Calculated properties

CrRu₆Sn (P4/mmm, tetragonal) by rVV10 -> formation energy 0.15 eV per atom
TaPd₆Bi (P4/mmm, tetragonal) by DFT-r2SCAN -> formation energy -0.34 eV per atom
Mg₂Zr₃O₈ (C2/m, monoclinic) by DFT-PBEsol -> average volume per atom 12.8 Å3/atom
FeCo2Ni9 (P4/mmm), at 2 GPa by optPBE-vdW -> magnetization M 0.95 μ_B/atom
zinc blende AlN by DFT-HSE06 -> lattice constant a 4.364 Å, theoretical density 3.275 g/cm^3, average nearest-neighbor distance ⟨d_NN⟩ 1.890 Å, shortest center-to-vertex distance in the Al coordination polyhedron 1.890 Å, longest Al–neighbour distance in the first coordination sphere 1.890 Å; vs expt.: a = 4.38 Å (zincblende, 298 K); AlN (P63mc): density 3.23 g/cm³ (typical polycrystalline ceramic)
Rh₃Zn (Imm2, orthorhombic), (100) in-plane biaxial strain of +1.5%, no out-of-plane cell relaxation by PET-MAD-S 1.6 (machine-learned potential) -> E(ε) − E(0) 9.286 meV per atom, average in-plane normal stress (+ tensile, − compressive) 7.007 GPa
Ir₃Co₄ (R3m, rhombohedral), [11̄00] axis strained uniaxially by +1% by DFT-HSE06 -> magnetization M 1.22 μ_B/atom
Co₂RhNi₂Al₅ (Amm2, orthorhombic) by DFT-r2SCAN -> lattice constant a 2.846 Å, b-axis lattice constant 4.085 Å, cell length c 20.45 Å, theoretical density 6.607 g/cm^3, average nearest-neighbor distance ⟨d_NN⟩ 2.462 Å, shortest center-to-vertex distance in the Rh coordination polyhedron 2.490 Å
TaTiV₂Pd₁₂ (I4/mmm, tetragonal) by DFT-PBEsol -> magnetization M 0.22 μ_B/atom
HfZrTiTe₆ (Cm, monoclinic) by HSE06+D3(BJ) -> theoretical bandgap energy 0.00 eV
HfFe₅ (F4̄3m, cubic), ε_biax = -1% in the (001) plane by PBEsol+DMFT -> maximum dynamically screened moment of a d shell in the paramagnetic state 2.279 μB, largest instantaneous d-electron local moment 2.620 μB
Cu₂Al (I4/mmm, tetragonal) by LAK -> average volume per atom 12.8 Å3/atom
CsAuHgSe₂ (Cmme, orthorhombic) by MGGAC -> hole effective mass (harmonic mean over directions) 0.663 m0
NiGa₂P₃ (Cm, monoclinic) by DFT-r2SCAN -> average volume per atom 18.6 Å3/atom
Hf₂TiTe₆ (C2/m, monoclinic) by r²SCAN+D3(BJ) (remark: doubtful: it includes the strain energy of another functional's geometry) -> formation energy -0.91 eV per atom
Mo₂Si (P3̄1m, trigonal) by DFT (LDA) -> DOS within ~0.2 eV of E_F 0.458 states/eV per atom